Calculated properties

Compound	Case	Method	Restoring force on Cl at 10.29 fs [eV/Å]	Restoring force on Cl at 22.45 fs [eV/Å]	Restoring force on Cl at 36.83 fs [eV/Å]	Restoring force on Cl at 51.08 fs [eV/Å]	Restoring force on Cl at 71.48 fs [eV/Å]	Restoring force on Cl at 95.55 fs [eV/Å]
clean Mo(110) + 3.6 Cl/nm²	recoil ejection of Cl from the surface, T = 0 K, cell area A = 0.84 nm², E_recoil = 4.735 eV, outward and ⊥ surface, outermost Cl bound to 3 substrate Mo atoms, single trajectory	r2SCAN molecular dynamics	1.93	1.94	1.50	1.10	0.61	0.39